MACE-MPA-0+D3(BJ) (machine-learned potential) predicts that Y3NbO7 in Pnma has a bulk modulus of 133 GPa.